Within r2SCAN+U fit to orders, MnPtF6 (space group R-3) is found to have a spin-wave bandwidth from exchange constants fitted to magnetic orderings of 3 meV, a Curie-Weiss temperature from energy mapping of -24 K, a magnon speed from a fit to the energies of magnetic configurations of 1.6 km/s and a molecular-field Néel point (fit to ordered spin states) of 22 K.

Within r2SCAN+U+rVV10 fit to orders, Cs2MnCl4 (space group I4/mmm) is found to have a spin-wave bandwidth from exchange constants fitted to magnetic orderings of 10 meV, a Curie-Weiss temperature from energy mapping of -110 K and a magnon speed from a fit to the energies of magnetic configurations of 5.7 km/s. In the lab, it shows a Curie-Weiss temperature of -140 K (α (low-temperature, K2NiF4 type), uncertainty 10 K).

Within r2SCAN+U fit to orders, CsFeF4 (space group P4/mmm) is found to have a spin-wave bandwidth from exchange constants fitted to magnetic orderings of 42 meV, a Curie-Weiss temperature from energy mapping of -424 K and a magnon speed from a fit to the energies of magnetic configurations of 17.5 km/s. Experiment gives CsFeF4 (α) a Curie-Weiss temperature of -390 K (high-temperature fit).

Rb2MnCl4 (space group I4/mmm) was studied in r2SCAN+U fit to orders, where its spin-wave bandwidth from exchange constants fitted to magnetic orderings equals 11 meV, its Curie-Weiss temperature from energy mapping equals -118 K, its magnon speed from a fit to the energies of magnetic configurations equals 6.1 km/s and its molecular-field Néel point (fit to ordered spin states) equals 109 K.